{"formula": "O4 Si1 V2", "sg": "No. 62", "xc": "r²SCAN+U", "highest lattice vibrational frequency [cm-1]": 1029, "highest zone-center longitudinal optical phonon frequency [cm-1]": 1029, "average phonon frequency ⟨ω⟩ [cm-1]": 443, "equivalent Debye temperature for the first phonon frequency moment [K]": 851, "largest phonon band gap [cm-1]": 215, "phonon zero-point energy EZP [meV/atom]": 82.5}
{"formula": "LaAu3F12", "sg": "R-3c", "xc": "DFT-r2SCAN", "highest infrared-active longitudinal optical mode frequency [cm-1]": 656}